[r²SCAN] monoclinic calcium selenite(100) surface (P2_1/c, No. 14), O-terminated, with Se beneath: γ_surf = 0.27 J/m2
[r²SCAN] triclinic samarium borate(010) surface, O-terminated, with O and Sm beneath: γ_surf = 0.89 J/m2
[r²SCAN] hexagonal Ba12Cl5F19(10-10) surface (P-62m, No. 189), F-terminated, with Ba beneath: γ_surf = 0.55 J/m2
[r²SCAN] LaAu (Pnma), (001) surface, ending in LaAu over LaAu: γ_surf = 0.92 J/m2
[r²SCAN] Mn5Ge2 (Ibam), (021) surface, ending in Mn over Mn and MnGe2: γ_surf = 1.34 J/m2
[r²SCAN] zeta-Fe2N-type ditungsten carbide(111) surface, W-terminated, with W, W and 2 C beneath: γ_surf = 2.82 J/m2
[r²SCAN] cubic TiFe(100) surface (Pm-3m, No. 221), terminated by a half-occupied layer of Fe, with Ti beneath: γ_surf = 3.25 J/m2
[r²SCAN] tetragonal YCu2Si2(001) surface (I4/mmm, No. 139), terminated by a half-occupied layer of Y, with Si beneath: γ_surf = 1.96 J/m2
[r²SCAN] tetragonal GdBi2O4Cl(102) surface (P4/mmm, No. 123), O-terminated, with O and Bi beneath: γ_surf = 0.59 J/m2
[r²SCAN] tetragonal Mn3CoAl4(100) surface (P4/mmm, No. 123), terminated by a half-occupied layer of Al, with Mn3Co beneath: γ_surf = 2.09 J/m2
[r²SCAN] rhombohedral Dy2AuAl6Si4(0001) surface (R-3m, No. 166), Al-terminated, with Si beneath: γ_surf = 0.96 J/m2
[r²SCAN] Ru2MnSn (Fm-3m), (100) surface, ending in half a plane of Ru over MnSn: γ_surf = 2.45 J/m2
[r²SCAN] double perovskite strontium copper tellurate(100) surface, terminated by 2 O, with Sr2CuTeO2 beneath: γ_surf = 1.24 J/m2
[r²SCAN] tetragonal TmCoGa5(100) surface (P4/mmm, No. 123), terminated by a half-occupied layer of Ga, with TmCoGa2 beneath: γ_surf = 1.42 J/m2
[r²SCAN] cubic strontium molybdate(IV) (Pm-3m, No. 221), (210) face, terminated by a half-occupied layer of SrO, with MoO2 beneath: γ_surf = 1.57 J/m2
[r²SCAN] orthorhombic Sc2Te(001) surface (Pnma, No. 62), terminated by Te (out of ScTe), with Sc (out of ScTe), Sc, Sc, Sc, Te, Sc, Te, 2 Sc, Te, Sc, Te, Sc, Sc, Sc, ScTe, ScTe and Sc beneath: γ_surf = 1.05 J/m2